Simulation summary

* In4GaAlN6 (#146), O-for-N substitution (O_N) (next to 4 In), 1 in 12: hybrid DFT (HSE06) ΔE_sub -1.95 eV
* rock salt SnSe (#225), As-for-Sn substitution (As_Sn), 1 in 16: DFT (r2SCAN) (remark: doubtful: the cells may differ in a second way, such as a distortion that only some of them made, so their differences needn't come from the stated change) ΔE_sub 1.43 eV
* Bi4As2S3 (P-3m1), Te substituting for S (3-fold site), 1 in 12: r²SCAN+D3(BJ) ΔE_sub 0.31 eV
* α′-Ag3In (Pm-3m), Ga substituting for In, 1 in 8: DFT (PBEsol) ΔE_sub 0.18 eV
* WPt6Au (#123), Ga-for-Au substitution (Ga_Au), 1 in 4: SevenNet-0 (machine-learned potential) ΔE_sub -1.82 eV
* La2IrPd (Fm-3m), Mn substituting for Ir, 1 in 8: DFT (r2SCAN) ΔE_sub 1.70 eV
* Cu3AsS2Se2 (#42), W-for-As substitution (W_As), 1 in 4: SOGGA (remark: doubtful: it includes the strain energy of another functional's geometry) ΔE_sub -0.14 eV
* ordered GaP0.25As0.75 (#8), C-for-As substitution (C_As) (site 6 of 6), 1 in 12: DFT (PBEsol) ΔE_sub 2.47 eV
* 4Hc-TaSe2, W-for-Ta substitution (W_Ta) (site 1 of 2), 1 in 12: PET-OMat-S (machine-learned potential) (remark: doubtful: it includes the strain energy of another functional's geometry) ΔE_sub 0.89 eV
* perovskite LiNiH3, O-for-H substitution (O_H), 1 in 24: BEEF-vdW ΔE_sub -1.78 eV
* B4P2AsSb (#8), Sn-for-As substitution (Sn_As), 1 in 4: hybrid DFT (HSE06) (remark: doubtful: it includes the strain energy of another functional's geometry) ΔE_sub 2.30 eV
* Hf2Zr2Al3 (#191), Ti-for-Zr substitution (Ti_Zr), 1 in 12: PET-MAD-S 1.6 (machine-learned potential) ΔE_sub 0.62 eV